r2SCAN on r2SCAN+rVV10 geometries predicts that the reaction Si-O + H2O → Si-OH + H-O of one molecule with one Si-O bond in non-crystalline Y<sub>2</sub>Si<sub>2</sub>O<sub>7</sub> (at one 1.66 Å bond picked as typical, with the attacked Si bonded to 4 O, and the leaving O to 1 Si and 2 Y at angles of 99° and 126° to the bond) (remark: the same calculation in r2SCAN+rVV10 missed its lab check on reaction energies; a learned potential made the glass; other bonds change too; the search is unsure in glasses with a metal) has a reaction energy (from the free gas and the empty glass, negative if favourable) of 0.91 eV.

rev-vdW-DF2 gives the reaction CH3NCH* → CH3N* + CH* on Si-terminated Mo3Si(110) (remark: not checked against measurements) a reaction energy (each species adsorbed separately) of -0.22 eV.

r2SCAN+rVV10//rev-vdW-DF2 gives the reaction Ti(NH2)(Cp)* → TiCp(NH)* + H* on N/Ti-terminated TiN(100) (remark: this method puts whole depositions too far uphill) a reaction energy (each species adsorbed separately) of 0.44 eV.

HSE06-D3(BJ)//r2SCAN+rVV10 with a ωB97M-V cluster correction gives the reaction Cl* + H* → HCl(g) (recombinative desorption) with one atom from each of two neighbouring top atoms that aren't dimerised (GeH-Cl and GeH-H) on otherwise H-covered germanium(001)-2×1, strained by −3.0% in-plane (2.41 nm² cell) (remark: not checked against measurements) a reaction energy (to the separated products) of 0.55 eV, a reaction energy (to the adsorbed products, before desorption) of 0.40 eV and a desorption energy of the gaseous product of 0.15 eV.

r2SCAN+rVV10//rev-vdW-DF2 gives the reaction Al(Cp)* → Al* + (Cp)* on Al/Co-terminated CoAl(110) (remark: this method puts whole depositions too far uphill; the slab's lower magnetic state isn't used) a reaction energy (each species adsorbed separately) of 0.35 eV.

r2SCAN+rVV10//rev-vdW-DF2 gives the reaction AlHCl2* → AlCl2* + H* on Al-terminated Al3Ta(110) (remark: this method puts whole depositions too far uphill) a reaction energy (each species adsorbed separately) of 0.77 eV.

HSE06-D3(BJ)//r2SCAN+rVV10 predicts that the reaction O-H* + Ru(dmpd)2 → O-Ru(dmpd)* + Hdmpd (Ru(dmpd)2 = bis(2,4-dimethylpentadienyl)ruthenium) at a full inhibitor layer of acetic acid (bound by AcOH + OH* → C2H3O2* + H2O; 3.4 per nm²), less one molecule per cell, on OH-terminated amorphous SiO<sub>2</sub> (4.1 OH nm⁻²) (1.45 nm² cell) (remark: not checked against measurements; one patch of a glass that a learned potential made; the separated products may be too high; the slab has a lower form) has a reaction energy (from the separated reactants to the separated products) of 0.61 eV.

rev-vdW-DF2 gives Al(CH<sub>3</sub>)<sub>2</sub>Cl(ads) → Al(CH<sub>3</sub>)<sub>2</sub>(ads) + Cl(ads) on the Mo(321) surface (remark: this method puts whole depositions too far uphill) a reaction energy (each species adsorbed separately) of -0.66 eV.